Q: What does LDA give for beta-ZrSi [Cmcm]?
A: The electronic DOS in a window of about ±0.2 eV centered on the Fermi energy is 0.271 states/eV per atom.

Task: estimate the HSE06 result for Cd1 S1 Se1 Sn1 [P-6m2] (in the unit cell of CdPbSSe).
Answer: lowest optical-branch frequency at the BZ center (negative for an imaginary mode) -43.45 cm-1

Q: What does HSE06 give for La1 Na1 O2 [R-3m] (in the unit cell of LaCuO2)?
A: The mean nearest-neighbour distance is 2.062 Å and the ⟨d⟩ from the Na site to its 2 NNs is 1.954 Å.

Q: What does LDA give for SrAl4S7 [C2/c]?
A: The theoretical energy band gap is 2.52 eV.

Task: estimate the MS1 result for Al1 La1 O8 Ta2 [Imm2].
Answer: average electron effective mass 1.27 m_e

Task: estimate the HSE06 result for Al4 Ni1 Pb1 [P4/mmm].
Answer: lowest optical-branch frequency at the BZ center (negative for an imaginary mode) 79.94 cm-1

Task: estimate the r2SCAN result for Hf1 In3 Mg6 Zr2 [C2/m].
Answer: mass density 5.536 g/cm³, mean nearest-neighbour distance 3.067 Å, cell parameter a 10.92 Å, cell length b 6.140 Å, unit-cell edge length c 7.620 Å and β (conventional cell) 92.07 degrees

Q: What does HSE06 give for Al3 Ni1 Pt1 Rh1 [P3m1] (under biaxial strain of -4.5% in the (0001) plane, other dimensions fixed)?
A: The electronic DOS in a window of about ±0.2 eV centered on the Fermi energy is 0.368 states/eV per atom.

Task: estimate the HSE06 result for Al4 Bi2 In1 P3 [R3m].
Answer: theoretical lowest direct bandgap 0.368 eV and directional harmonic mean hole mass ⟨1/m_h*⟩⁻¹ 0.141 m_e

Task: estimate the r2SCAN result for In2 O7 Si2 [C2/m] (uniaxial [010] strain of -2.4%, laterally clamped).
Answer: static ε_r 8.7

Q: What does PET-OMAD-S (machine-learned potential) give for Al1 B1 P2 [P-4m2] (+1% biaxial strain parallel to (001))?
A: The isotropic average of the lattice thermal conductivity tensor at 300 K is 91.11 W/m-K, the 300 K lattice thermal conductivity (LTC) transverse to the c axis is 98.66 W/m-K, the c-axis lattice thermal conductivity at 300 K is 76.01 W/m-K and the κ_l,avg (300 K, no isotope scattering) is 92.45 W/m-K.

Q: What does MS-B86bl give for In1 Pd3 Sr2 [R-3m] (in the unit cell of Ca2Pd3In)?
A: The electronic DOS in a window of about ±0.2 eV centered on the Fermi energy is 0.411 states/eV per atom.